First-principles data

Q: What does DFT-HSE06 give for Ba2YInAg2S2Se4 (space group C2/m)?
A: The V/N is 25.7 Å^3/atom.